Calculated properties

K₂C₂ (potassium carbide) in I4₁/acd by DFT-r2SCAN → E_form 0.1 eV/atom
BaSO₄ in Fm3̄m by DFT-HSE06 → E_form -2.1 eV/atom [experimental value: BaSO4 (Pnma): formation enthalpy = -1473.2 kJ/mol (298 K)]